According to r2SCAN+rVV10, Al/P co-substituted Pca2₁ Hf0.5Zr0.5O2 (Al on 3.12% of cation sites, P on 3.12% of cation sites) (no applied stress, one SQS realization with cell contents Hf15Zr15AlPO64) has an effective number of nearest neighbors of P of 4.0, a mean bond length at P sites of 1.554 Å, an effective number of nearest neighbors of O of 3.1 and a mean bond length at O sites of 2.083 Å.

At the r2SCAN+rVV10 level, rock salt Al0.67Sc0.33N with P on 4.17% of the anion sites (no applied stress, one SQS realization with cell contents Al32Sc16P2N46) shows an effective number of nearest neighbors of P of 5.9 and a mean bond length at P sites of 2.337 Å.